DFT (r2SCAN) gives the (H_i + Si_La) complex in hexagonal La2O3 [#164] (charge state 0, Cs symmetry) an average H–La bond length (3 bonds of the defect H, 70-site supercell, single k-point) of 2.492 Å, an average Si–O bond length (4 bonds of the defect Si, 70-site supercell, single k-point) of 1.652 Å and a net μ_spin of 0 Bohr magnetons.